Computed values

the reaction CH3OH* → CH2OH* + H* on Mo(110) precovered with 1.1 PhMe per nm², 1.75 nm² cell | optB88-vdW//rev-vdW-DF2 (remark: the same calculation in rev-vdW-DF2 missed its lab check on clean surfaces' barriers) | E_a from the adsorbed reactant: 0.78 eV | E_a of the reverse step, with the products adsorbed apart as the reference: 1.06 eV
Ti(CH3)Cl2* → Ti(CH3)Cl* + Cl* on the Si/Ti-terminated C54-TiSi2(131) surface (lattice parameters a < b < c) | RPBE//rev-vdW-DF2 | E_a from the adsorbed reactant: 0.93 eV